Calculated properties

We ran DFT-r2SCAN on YKO2 (#166) and found that its ΔE(VB1–VB2) is 0.00 eV.
We ran DFT-r2SCAN on Sc2Pt2Zn3 (C2/m) and found that its compression modulus is 119 GPa.
When Pd4Sr2AsP3 (#115) is calculated with DFT-r2SCAN, the phosphorus 3p occupation number per atom is 3.9 and the occupied P 3p band center relative to the Fermi level is -3.65 eV.
We ran DFT-r2SCAN on GaAu4Sb (#2) and found that its cell volume per atom is 19.8 Å3/atom.
When Fe2Li3O6 (#12) is calculated with r2SCAN+U, the cell volume per atom is 9.1 Å3/atom.
We ran r2SCAN+rVV10 on C14H12O4 (#2) and found that its electron density-of-states effective mass is 3.8 m0, its effective DOS N_c (T = 300 K) is 1.9e+20 cm⁻³, its splitting between the lowest and second-lowest conduction bands is 0.12 eV, its effective mass of a hole (m*_h) is 7.1 m0, its hole DOS effective mass is 8.5 m0 and its effective density of states for holes at T = 300 K is 6.2e+20 cm⁻³.
We ran DFT-r2SCAN on Li2ClF (#129) and found that its electric field gradient V_zz at Cl is -1.01 ×10²¹ V/m², its EFG asymmetry parameter η at the Cl site is 0.00, its Cl quadrupolar coupling magnitude is 2.00 MHz, its maximum chlorine nuclear quadrupole resonance (NQR) frequency is 0.999 MHz, its electric field gradient V_zz at F is -0.84 ×10²¹ V/m² and its EFG asymmetry parameter η at the F site is 0.00.
When Zn15Au2Hf2 (#166) is calculated with DFT-r2SCAN, the computed energy band gap is 0.00 eV.
When Y4Mg3Zn (P4/mmm) is calculated with DFT-r2SCAN, the yttrium 4d density of states at the Fermi energy per eV per yttrium atom is 1.24 and the zinc 3d density of states at the Fermi energy per eV per zinc atom is 0.021.
We ran DFT-r2SCAN on HfPdAgIn (F-43m) and found that its unscreened plasma energy of the conduction electrons is 4.26 eV, its lowest plasmon frequency is 12.60 eV, its plasmonic figure of merit −ε′/ε″ at 633 nm is 0.21, its solar energy absorption of an opaque layer is 49 %, its visible transmittance T_vis at a film thickness of 10 nm is 38 % and its average interband dielectric loss factor ε″ over the 800–2500 nm band is 24.
We ran DFT-r2SCAN on GaInAg2Sc4 (#166) and found that its ħω_p is 3.12 eV, its v_F,rms is 3.64 ×10⁵ m/s, its resistivity–mean free path product (ρλ) is 19.1 ×10⁻¹⁶ Ω m², its minimum plasma frequency is 3.10 eV, its maximum plasma energy ħω_p is 3.15 eV and its ρλ along the most favorable axis is 18.9 ×10⁻¹⁶ Ω m².
We ran r2SCAN+rVV10 on C2H10Cl2N2O (#14) and found that its average atomic basin volume of carbon from Bader analysis is 7.8 Å³, its average atomic basin volume of hydrogen from Bader analysis is 3.7 Å³, its average atomic basin volume of oxygen from Bader analysis is 15.0 Å³, its average atomic basin volume of nitrogen from Bader analysis is 10.7 Å³ and its average atomic basin volume of chlorine from Bader analysis is 32.9 Å³.
We ran DFT-r2SCAN on Zn4Pd2Ca (#136) and found that its interband imaginary permittivity ε″ at 0.5 eV is 50, its interband imaginary permittivity ε″ at 0.75 eV is 20, its interband imaginary permittivity ε″ at 1 eV is 16, its interband imaginary permittivity ε″ at 1.25 eV is 15, its interband imaginary permittivity ε″ at 1.5 eV is 12 and its interband imaginary permittivity ε″ at 2 eV is 14.
When CuRhSr2 (#38) is calculated with DFT-r2SCAN, the DOS at the Fermi level is 0.37 per eV per atom.
We ran DFT-r2SCAN on NbCu3Te2S2 (#35) and found that its single-crystal elastic constant C11 is 98.0 GPa, its single-crystal elastic constant C12 is 23.1 GPa, its single-crystal elastic constant C13 is 19.7 GPa, its single-crystal elastic constant C22 is 69.1 GPa, its single-crystal elastic constant C23 is 15.9 GPa and its single-crystal elastic constant C33 is 77.9 GPa.
We ran r2SCAN+rVV10 on PaHg2Tl2I6 (#12) and found that its protactinium 5f occupation number per atom is 1.8, its occupied Pa 5f band center relative to the valence band maximum is -0.87 eV, its iodine 5p occupation number per atom is 5.2 and its occupied I 5p band center relative to the valence band maximum is -2.76 eV.
When Ag2Te2S (C2/m) is calculated with r2SCAN+rVV10, the compression modulus is 52 GPa.
We ran DFT-r2SCAN on Pd6Au5Sn (Immm) and found that its ε_1 at 633 nm is -9.0 and its imaginary part of the relative permittivity at 633 nm is 17.
When HfFe2Sr3O9 (#164) is calculated with DFT-HSE06, the largest magnitude of the magnetisation integrated over one Fe-centred atomic sphere is 3.52 μ_B.
We ran r2SCAN+rVV10 on cesium plutonyl chloride (#12) and found that its hole eff. mass (b direction) is 1.9 m0, its hole mass 33° off the ab-plane normal is 4.1 m0 and its hole eff. mass (33° from a) is 8.2 m0.
We ran DFT-r2SCAN on SnNi14Ta (#123) and found that its formation energy from the elements is -0.07 eV per atom.
We ran DFT-r2SCAN on GaPt2CaGe (#129) and found that its Fermi-level density of states g(E_F) in the presence of SOC is 0.41 per eV per atom.
When Rh6MgSc5 (#71) is calculated with DFT-r2SCAN, the interband imaginary permittivity ε″ at 3 eV is 7.2 and the interband imaginary permittivity ε″ at 5 eV is 14.
We ran DFT-r2SCAN on AgNi4Zr (#216) and found that its DOS at the Fermi level is 0.61 per eV per atom.